1. Y$_{5}$Se$_{7}$ [C2/m]: PBEsol volumetric mass density 5.51 g/cm³, energy relative to competing phases 19 meV per atom, DOS at E$_{F}$ 0.17 per eV per atom
2. ordered Zr$_{0.75}$Ti$_{0.25}$N [R$\bar{3}$m]: r2SCAN √⟨v_F²⟩ 7.66 10⁵ m/s, a-axis plasma frequency 6.71 eV, ω$_{p}$ (E ∥ b) 6.71 eV, intraband plasma frequency for c-axis polarisation 6.94 eV
3. GeSeS [P2$_{1}$/c]: HSE06 calculated E$_{g}$^dir 3.26 eV, volumetric mass density 3.39 g/cm³, energy relative to competing phases 16 meV per atom [experiment: GeSeS (α): density 4 g/cm³]
4. Co$_{3}$Ni$_{8}$ [C2/m]: PBEsol calculated E$_{gap}$ 0.00 eV
5. PtBiSbO6 [P-31c]: r2SCAN+rVV10 G 65 GPa, Young's modulus (Y) 171 GPa
6. BaGa$_{2}$SiS$_{6}$ [P1]: r2SCAN heat of formation -1.23 eV atom⁻¹
7. (110) GaZr$_{3}$N$_{4}$ surface [Pm$\bar{3}$m]: r2SCAN WF 2.59 eV
8. AgZnGaTe3 [Cm]: r2SCAN with independent particles and HSE06's gap spread in the absorption edge across light polarizations 0.47 eV, electronic contribution to the relative permittivity at the independent-particle level 8.60, theoretical maximum solar cell efficiency for a film 500 nm thick 27.8 %, α at λ = 589 nm 5.25 per μm
9. Mg2ZnTe3 [Cc], gap: own, wavelength: 589, thickness: 500: r2SCAN calculated Kane energy E$_{P}$ of the lowest direct interband transition 12.68 eV
10. Sc$_{4}$C$_{3}$ [I$\bar{4}$3d], temperature: 900, bands: hse06, carriers: electrons, doping: 19: AMSET without the carriers' screening of phonons (r2SCAN's bands fitted to HSE06's, with spin-orbit coupling) Seebeck coefficient calculated with AMSET at 900 K and an electron concentration of 10¹⁹ cm⁻³ -496 μV/K, peak n-type thermoelectric power factor S²σ at 900 K from AMSET 22.6 μW/(cm K²), maximum n-type power factor along the best axis at 900 K (AMSET) 22.6 μW/(cm K²), AMSET peak σS² along the most favourable axis divided by σS² along the least favourable axis at equal n-type doping and 900 K 1.0, peak n-type ZT at 900 K with an assumed lattice thermal conductivity 1.06
11. Ruddlesden-Popper Ba$_{2}$ZrO$_{4}$ [I4/mmm]: r2SCAN0 net magnetization 0.00 μ_B/atom
12. AsSe$_{2}$ [C2]: r2SCAN average volume per atom 28.9 A^3/atom
13. BiScO$_{4}$ [P2/c], non-spin-polarized: HSE06 average volume per atom 12.5 A^3/atom
14. BaBiSe$_{3}$ [P2$_{1}$2$_{1}$2$_{1}$]: r2SCAN net magnetization 0.00 μ_B/atom
15. Na$_{2}$ZnSe$_{2}$ [Ibam]: strained cells' levels (r2SCAN, without spin-orbit coupling) hole deformation potential Ξ$_{h}$ 0.6 eV
16. Ru2FeSi [Fm-3m], (331) surface: PBEsol WF 4.85 eV
17. MgSnAsP [I2$_{1}$2$_{1}$2$_{1}$]: Boltzmann equation in r2SCAN off-diagonal share of the lattice thermal conductivity at 300 K from r2SCAN Boltzmann transport 0.58 %, lattice thermal conductivity anisotropy ratio κ$_{max}$/κ$_{min}$ at 300 K (BTE, r2SCAN) 1.08, κ$_{lat}$ along the lowest-conductivity axis (T = 300 K, r²SCAN) 12.8 W/m·K, average relative linewidth ⟨Γ/ω⟩ at 300 K from the r2SCAN phonon Boltzmann equation 0.79 %, direction-averaged lattice contribution to the thermal conductivity at 300 K from Boltzmann transport theory at the r2SCAN level 13.36 W/m·K
18. TaNi5Zn2 [P4/mmm]: r2SCAN heat of formation -0.28 eV atom⁻¹
19. GaTaO4 [Pnc2], (111) surface: r2SCAN surface energy σ 1.36 J/m^2
20. Hf$_{3}$Ir [I$\bar{4}$2m]: r2SCAN+rVV10 (remark: the magnetic order is undecided) maximum magnetic moment on an individual atom 0.07 μB, magnetization 0.02 T, abs((N_↑ − N_↓)/(N_↑ + N_↓)) at E$_{F}$ 7 %, E(lowest non-FM order) − E(FM) 1 meV per magnetic atom
21. Ba2PaO4 [Pbam], (110) surface: r2SCAN surface energy σ 0.57 J/m^2
22. Ho$_{5}$Tl$_{2}$Sb$_{2}$ [Cmce], wavelength: 633, thickness: 10: PBEsol, for the best-conducting or the mean polarisation (remark: above a zero of ε1 at 0.38 eV that is too damped to count) lowest plasmon resonance energy (max-conductivity or avg. polarization) 13.46 eV
23. Sn5SbTe4 [I4/m], wavelength: 633, thickness: 10: r2SCAN+rVV10 b* (yellowness/blueness) -1, metric chroma (C*) 5, solar absorptance of a flat surface 30 %, visible light transmission (VLT) at 10 nm film thickness 13 %, hyperbolic window width ΔE 0.00 eV, absolute reflectance anisotropy between polarizations at 633 nm 2 points
24. Sc$_{8}$C$_{2}$N$_{3}$ [C2/m]: r2SCAN electrical resistivity due to phonon scattering at 300 K in the direction of highest conductivity (r²SCAN plus any spin-orbit coupling correction) 24.10 uOhm cm
25. Y$_{3}$AlO [Pm$\bar{3}$m]: r2SCAN bulk modulus B 89 GPa
26. Sb$_{3}$Te$_{2}$S [P$\bar{3}$m1]: r2SCAN+rVV10 net magnetization 0.00 μ_B/atom
27. AgPS [Pnma]: r2SCAN+D4 G 17 GPa, Young's modulus (Y) 48 GPa
28. Sr3GaN3 [P63/m], bands: hse06, direction: fastest, kelvin: 300, field: 300, length: 50, mass: 0.5: ensemble Monte Carlo (on r2SCAN's valleys corrected by HSE06, with an input set by hand) (remark: with an input chosen by hand) electron v$_{d}$,max 1.19 10⁷ cm/s, electric field to reach 90% of the maximum electron drift velocity 310 kV/cm, field E$_{p}$ at the maximum of the electron velocity-field characteristic 460 kV/cm, relative decrease in electron velocity between the peak-velocity field and twice that field 27 %, electron drift velocity under an applied field of 300 kV/cm 1.06 10⁷ cm/s, electron ⟨E⟩ at 300 kV/cm 0.118 eV
29. Mn$_{3}$Al$_{5}$ [I4/mmm]: r2SCAN G 86 GPa, Young's modulus (Y) 200 GPa
30. ZnAl$_{2}$GeN$_{4}$ [I$\bar{4}$2m]: Meep, on r2SCAN with the gap of HSE06 efficiency η of a metalens zone (λ = 365 nm) 74.4 %
31. Nd5GaTe4 [I4/m]: r2SCAN+rVV10 average volume per atom 31.2 A^3/atom
32. CdSnSb2 [I-42d]: PBEsol bulk modulus B 43 GPa